| Formula | Space group | System | Functional | Remark | Result |
|---|---|---|---|---|---|
| RhHfLiSi | F-43m, no. 216 | - | PBEsol | doubtful | hole effective mass mh* harmonically averaged over directions 0.910 m_0 |
| skippenite (Bi2Se2Te) | - | - | HSE06+D3(BJ) | - | lowest zone-centre optic mode frequency (negative when imaginary) 46.36 cm⁻¹ |
| Pt6Fe3Sc2Zr | C2/m, no. 12 | - | HSE06 | - | ΔHf -1.00 eV atom⁻¹ |
| AlIn5P6 | P3m1, no. 156 | - | r2SCAN | doubtful: two programs disagree under PBEsol | ΔHf -0.41 eV atom⁻¹ |
| GaAlInScN4 | Cm, no. 8 | - | r2SCAN | doubtful: the cell and its end members may not have kept one structure | E_mix (ref. ScInAl2N4 and ScInGa2N4, both Cm) 1.032 meV atom⁻¹ |
| SnGe2 | P-3m1, no. 164 | under biaxial strain of +1% in the (0001) plane | PET-OMat-S (machine-learned potential) | - | energy difference ΔE with respect to the unstrained lattice 1.967 meV atom⁻¹; direction-averaged in-plane stress σip (positive for tension) 1.106 GPa |
| Cu2AgAu | P4/mmm, no. 123 | - | vdW-DF-cx | - | ΔHf 0.00 eV atom⁻¹ |
| Zr2Ta5NbO12 | P1 | - | PBEsol | - | hole effective mass mh* harmonically averaged over directions 2.319 m_0; Voigt–Reuss–Hill shear modulus 64.46 GPa; Young's modulus (Voigt–Reuss–Hill average) 168.6 GPa; frequency of the highest optical mode at Γ in the computed cell 764.2 cm⁻¹; E_mix (ref. ZrNb3O6 and ZrTa3O6, both R-3) -1.709 meV atom⁻¹; Poisson's ratio (Hill) 0.307 |